First-principles data

- gate stack of 4 nm HfO₂ on 1.4 nm SiO₂ with isolated Zr dopants in the HfO₂: VASP (HSE06 single points, Freysoldt) Eb 0.000 eV, log10 ΔVT [mV] -0.136, log₁₀ of the leakage current density through the gate stack in A/cm² -4.74, log10 RTS noise [µV] 2.48